Relaxed structures from a DFT study of N on O's site next to interstitial Cu in Al2O3 (R-3c)

They can include metastable forms, forms that only their symmetry keeps from distorting, and reference structures, such as a clean host or a free molecule. Many lattices were held, and may come from another functional. Learned potentials proposed many of the starting structures, and made any amorphous part.

A supercell with the defect (32 Al, 1 Cu, 1 N and 47 O atoms), relaxed in r2SCAN:
81
Lattice="4.7596 8.2438 0 9.5191 0 0 4.7596 -2.7479 -8.6642" pbc="T T T"
Al 14.275 -0.002 -8.432
Al 11.897 4.134 -8.433
Al 16.679 4.123 -8.447
Al 9.52 -0.007 -8.308
O 12.811 2.713 -7.662
O 15.018 4.027 -7.678
O 5.671 -1.362 -7.582
O 10.447 -1.388 -7.554
O 7.855 -0.101 -7.565
O 12.626 -0.122 -7.588
O 10.252 1.492 -7.556
O 15.021 1.5 -7.623
O 8.074 2.753 -7.59
O 10.258 4.013 -7.573
O 12.608 5.636 -7.614
O 17.392 5.602 -7.589
Al 7.144 1.387 -6.739
Al 11.905 1.364 -6.736
Al 9.517 5.503 -6.742
Al 14.257 5.478 -6.729
Al 14.271 2.804 -6.496
Al 7.14 -1.363 -6.259
Al 11.896 -1.378 -6.248
Al 9.525 2.748 -6.247
O 13.346 1.282 -5.479
O 6.49 2.648 -5.465
N 13.516 4.27 -5.487
O 4.021 -1.499 -5.417
O 8.783 -1.432 -5.425
O 6.405 0.128 -5.413
O 11.16 0.105 -5.411
O 8.612 1.372 -5.412
O 11.171 2.617 -5.399
O 8.809 4.235 -5.416
O 10.943 5.537 -5.42
O 15.774 5.506 -5.402
Al 4.756 -0.037 -4.589
Al 9.516 -0.003 -4.57
Al 7.171 4.144 -4.575
Al 11.874 4.168 -4.639
Cu 14.14 2.871 -4.339
Al 11.86 1.349 -4.082
Al 7.168 1.368 -4.099
Al 9.52 5.498 -4.096
Al 14.25 5.501 -4.133
O 3.308 0.002 -3.253
O 7.864 2.863 -3.251
O 10.437 4.121 -3.265
O 10.247 6.986 -3.255
O 14.999 6.984 -3.256
O 8.06 -0.004 -3.248
O 5.517 1.26 -3.21
O 10.227 1.254 -3.246
O 7.886 5.391 -3.243
O 12.618 5.376 -3.23
O 12.555 2.776 -3.101
O 5.716 4.179 -3.149
Al 9.518 2.746 -2.414
Al 7.127 6.871 -2.42
Al 11.903 6.867 -2.418
Al 4.776 2.738 -2.158
Al 4.764 -0.01 -1.928
Al 9.514 -0.002 -1.93
Al 7.15 4.135 -1.915
Al 11.892 4.118 -1.937
O 1.648 -0.106 -1.096
O 6.422 -0.11 -1.096
O 8.786 1.484 -1.088
O 10.963 2.752 -1.069
O 8.798 4.002 -1.108
O 6.413 5.62 -1.075
O 11.178 5.608 -1.114
O 8.59 6.874 -1.111
O 13.364 6.867 -1.083
O 4.056 1.463 -1.021
O 6.236 2.76 -1.022
O 4.021 4.004 -1.027
Al 9.525 5.5 -0.342
Al 2.366 1.375 -0.236
Al 7.15 1.36 -0.225
Al 4.768 5.503 -0.229

A supercell with the defect (32 Al, 1 Cu, 1 N and 47 O atoms), relaxed in HSE06:
81
Lattice="4.7596 8.2438 0 9.5191 0 0 4.7596 -2.7479 -8.6642" pbc="T T T"
Al 14.274 -0.001 -8.432
Al 11.895 4.135 -8.433
Al 16.679 4.123 -8.446
Al 9.519 -0.007 -8.302
O 12.808 2.714 -7.664
O 15.016 4.027 -7.681
O 5.67 -1.361 -7.582
O 10.446 -1.389 -7.552
O 7.853 -0.1 -7.563
O 12.625 -0.122 -7.587
O 10.251 1.492 -7.556
O 15.018 1.501 -7.623
O 8.073 2.753 -7.59
O 10.257 4.013 -7.574
O 12.606 5.637 -7.614
O 17.392 5.603 -7.589
Al 7.142 1.389 -6.74
Al 11.904 1.363 -6.737
Al 9.517 5.503 -6.744
Al 14.255 5.477 -6.729
Al 14.264 2.807 -6.501
Al 7.14 -1.363 -6.256
Al 11.896 -1.379 -6.247
Al 9.525 2.748 -6.246
O 13.345 1.286 -5.478
O 6.489 2.649 -5.465
N 13.52 4.267 -5.486
O 4.022 -1.499 -5.418
O 8.783 -1.433 -5.424
O 6.404 0.129 -5.411
O 11.161 0.106 -5.411
O 8.611 1.373 -5.411
O 11.172 2.616 -5.401
O 8.809 4.235 -5.416
O 10.944 5.536 -5.42
O 15.775 5.506 -5.401
Al 4.755 -0.036 -4.59
Al 9.517 -0.003 -4.571
Al 7.173 4.145 -4.577
Al 11.879 4.166 -4.641
Cu 14.169 2.857 -4.34
Al 7.169 1.367 -4.095
Al 11.862 1.351 -4.081
Al 9.521 5.497 -4.095
Al 14.25 5.498 -4.132
O 3.308 0.003 -3.254
O 7.863 2.864 -3.25
O 10.438 4.12 -3.266
O 10.246 6.986 -3.255
O 14.999 6.984 -3.256
O 8.06 -0.004 -3.247
O 5.519 1.259 -3.204
O 10.228 1.255 -3.245
O 7.886 5.39 -3.244
O 12.618 5.376 -3.231
O 12.561 2.783 -3.108
O 5.713 4.178 -3.145
Al 9.518 2.746 -2.416
Al 7.126 6.871 -2.422
Al 11.903 6.866 -2.419
Al 4.772 2.74 -2.153
Al 4.765 -0.009 -1.927
Al 9.514 -0.003 -1.928
Al 7.148 4.135 -1.914
Al 11.892 4.118 -1.938
O 1.647 -0.106 -1.096
O 6.423 -0.111 -1.095
O 8.786 1.485 -1.088
O 10.963 2.751 -1.07
O 8.797 4.002 -1.109
O 6.412 5.621 -1.075
O 11.178 5.607 -1.116
O 8.589 6.875 -1.113
O 13.363 6.867 -1.082
O 4.054 1.464 -1.019
O 6.234 2.76 -1.019
O 4.019 4.004 -1.025
Al 9.525 5.501 -0.348
Al 2.365 1.375 -0.236
Al 7.15 1.36 -0.226
Al 4.767 5.503 -0.23

A supercell with the defect (32 Al, 1 Cu, 1 N and 47 O atoms), relaxed in PBEsol:
81
Lattice="4.7596 8.2438 0 9.5191 0 0 4.7596 -2.7479 -8.6642" pbc="T T T"
Al 14.276 -0.002 -8.431
Al 11.9 4.134 -8.43
Al 16.681 4.122 -8.447
Al 9.522 -0.006 -8.304
O 12.814 2.711 -7.666
O 15.018 4.03 -7.683
O 5.673 -1.363 -7.582
O 10.452 -1.388 -7.554
O 7.854 -0.103 -7.566
O 12.628 -0.123 -7.586
O 10.253 1.496 -7.556
O 15.026 1.501 -7.629
O 8.076 2.754 -7.589
O 10.259 4.012 -7.571
O 12.608 5.638 -7.613
O 17.392 5.603 -7.588
Al 7.146 1.385 -6.743
Al 11.906 1.366 -6.74
Al 9.517 5.503 -6.744
Al 14.26 5.479 -6.734
Al 14.281 2.801 -6.493
Al 7.14 -1.365 -6.257
Al 11.897 -1.377 -6.246
Al 9.525 2.75 -6.244
O 13.353 1.282 -5.485
O 6.481 2.647 -5.467
N 13.512 4.271 -5.494
O 4.021 -1.5 -5.416
O 8.786 -1.434 -5.428
O 6.407 0.128 -5.413
O 11.162 0.108 -5.412
O 8.609 1.374 -5.413
O 11.173 2.614 -5.398
O 8.806 4.236 -5.415
O 10.94 5.539 -5.419
O 15.77 5.506 -5.402
Al 4.759 -0.034 -4.589
Al 9.516 -0.002 -4.573
Al 7.163 4.141 -4.575
Al 11.87 4.169 -4.641
Cu 14.093 2.884 -4.335
Al 11.861 1.348 -4.081
Al 7.164 1.37 -4.098
Al 9.517 5.498 -4.093
Al 14.25 5.498 -4.134
O 3.31 0.001 -3.254
O 8.06 -0.004 -3.25
O 7.862 2.864 -3.251
O 10.439 4.12 -3.267
O 10.246 6.988 -3.254
O 14.997 6.984 -3.257
O 5.515 1.264 -3.211
O 10.225 1.252 -3.247
O 7.884 5.389 -3.241
O 12.618 5.371 -3.231
O 12.55 2.766 -3.084
O 5.716 4.176 -3.15
Al 9.519 2.745 -2.418
Al 7.125 6.871 -2.422
Al 11.904 6.867 -2.421
Al 4.783 2.735 -2.158
Al 4.764 -0.011 -1.925
Al 9.514 -0.003 -1.928
Al 7.153 4.135 -1.912
Al 11.894 4.118 -1.931
O 1.65 -0.107 -1.097
O 6.425 -0.11 -1.098
O 8.787 1.485 -1.089
O 10.962 2.751 -1.069
O 8.801 4 -1.109
O 6.413 5.621 -1.076
O 11.181 5.61 -1.115
O 8.588 6.875 -1.111
O 13.364 6.866 -1.084
O 4.063 1.46 -1.014
O 6.24 2.763 -1.016
O 4.022 4.002 -1.023
Al 9.526 5.5 -0.344
Al 2.368 1.376 -0.239
Al 7.152 1.36 -0.226
Al 4.771 5.503 -0.23

A supercell with the defect (32 Al, 1 Cu, 1 N and 47 O atoms), relaxed in RPBE:
81
Lattice="4.7596 8.2438 0 9.5191 0 0 4.7596 -2.7479 -8.6642" pbc="T T T"
Al 14.275 -0.002 -8.43
Al 11.898 4.135 -8.43
Al 16.681 4.122 -8.446
Al 9.521 -0.007 -8.302
O 12.807 2.71 -7.666
O 15.018 4.034 -7.682
O 5.667 -1.362 -7.581
O 10.447 -1.389 -7.554
O 7.854 -0.099 -7.566
O 12.628 -0.121 -7.588
O 10.254 1.492 -7.556
O 15.026 1.498 -7.628
O 8.072 2.754 -7.59
O 10.261 4.016 -7.571
O 12.609 5.635 -7.614
O 17.394 5.599 -7.588
Al 7.145 1.386 -6.743
Al 11.905 1.364 -6.741
Al 9.517 5.503 -6.743
Al 14.258 5.478 -6.734
Al 14.274 2.801 -6.497
Al 7.14 -1.365 -6.257
Al 11.897 -1.379 -6.246
Al 9.525 2.75 -6.244
O 13.354 1.278 -5.49
O 6.487 2.653 -5.472
N 13.506 4.273 -5.5
O 4.019 -1.498 -5.416
O 8.783 -1.43 -5.427
O 6.404 0.126 -5.413
O 11.16 0.103 -5.412
O 8.614 1.374 -5.413
O 11.172 2.618 -5.399
O 8.806 4.232 -5.414
O 10.945 5.539 -5.418
O 15.773 5.504 -5.403
Al 4.758 -0.035 -4.588
Al 9.516 -0.002 -4.572
Al 7.166 4.143 -4.574
Al 11.873 4.167 -4.64
Cu 14.122 2.885 -4.335
Al 11.862 1.348 -4.083
Al 7.166 1.37 -4.098
Al 9.518 5.498 -4.093
Al 14.249 5.499 -4.136
O 3.307 0.002 -3.254
O 7.862 2.861 -3.25
O 10.435 4.119 -3.266
O 10.249 6.983 -3.254
O 15 6.981 -3.258
O 8.057 -0.005 -3.25
O 5.523 1.261 -3.204
O 10.227 1.256 -3.248
O 7.888 5.394 -3.241
O 12.621 5.374 -3.232
O 12.548 2.763 -3.084
O 5.713 4.188 -3.14
Al 9.518 2.745 -2.418
Al 7.125 6.872 -2.422
Al 11.905 6.866 -2.421
Al 4.779 2.736 -2.153
Al 4.765 -0.012 -1.924
Al 9.514 -0.003 -1.929
Al 7.153 4.136 -1.91
Al 11.892 4.118 -1.931
O 1.647 -0.102 -1.097
O 6.424 -0.108 -1.097
O 8.784 1.481 -1.089
O 10.964 2.752 -1.068
O 8.798 4.003 -1.108
O 6.411 5.62 -1.074
O 11.179 5.606 -1.114
O 8.591 6.875 -1.111
O 13.368 6.866 -1.084
O 4.059 1.456 -1.014
O 6.242 2.763 -1.017
O 4.018 4.006 -1.023
Al 9.526 5.5 -0.346
Al 2.366 1.376 -0.239
Al 7.152 1.359 -0.227
Al 4.77 5.503 -0.23
